CsFe2SiAs (space group I4mm)
functional: DFT (PBEsol)
remark: without LO-TO splitting
highest zone-center phonon: 359 cm⁻¹

CoCu2 (space group P-3m1)
functional: DFT (PBEsol)
remark: without LO-TO splitting
highest zone-center phonon: 257 cm⁻¹

TiMoN2 (space group #187)
functional: PET-OMAD-S (machine-learned potential)
remark: without LO-TO splitting
highest zone-center phonon: 605 cm⁻¹

Hf3As2S3 (space group #189)
functional: DFT (PBE)
remark: without LO-TO splitting
highest zone-center phonon: 376 cm⁻¹

CuSn4 (space group Ccce)
functional: PET-OMat-S (machine-learned potential)
remark: without LO-TO splitting
highest zone-center phonon: 148 cm⁻¹

Ga2Al3P4As (space group #160)
functional: PET-OMat-S (machine-learned potential)
remark: without LO-TO splitting
highest zone-center phonon: 442 cm⁻¹

Zr4CoAu (space group #97)
functional: DFT (PBE)
remark: without LO-TO splitting
highest zone-center phonon: 204 cm⁻¹

PbCdSSe (space group #186)
functional: DFT (PBE)
remark: without LO-TO splitting
highest zone-center phonon: 209 cm⁻¹

Ni2Al5 (space group #166)
functional: EAM (force field)
remark: without LO-TO splitting
highest zone-center phonon: 350 cm⁻¹

AuIn4 (space group #68)
functional: SevenNet-0 (machine-learned potential)
remark: without LO-TO splitting
highest zone-center phonon: 108 cm⁻¹

Ni2Au (space group #12)
functional: EAM (force field)
remark: without LO-TO splitting
highest zone-center phonon: 236 cm⁻¹

TiCrC2 (space group #166)
functional: PET-OMat-S (machine-learned potential)
remark: without LO-TO splitting
highest zone-center phonon: 692 cm⁻¹

CrFeCoZn (space group #216)
functional: DFT (PBEsol)
remark: without LO-TO splitting
highest zone-center phonon: 274 cm⁻¹

MgZnSe2 (space group #156)
functional: DFT (PBE)
remark: without LO-TO splitting
highest zone-center phonon: 281 cm⁻¹

SrZrO2 (space group #160)
functional: MACE-MPA-0 (machine-learned potential)
remark: without LO-TO splitting
highest zone-center phonon: 475 cm⁻¹

HfZr2N3 (space group #164)
functional: SevenNet-0 (machine-learned potential)
remark: without LO-TO splitting
highest zone-center phonon: 489 cm⁻¹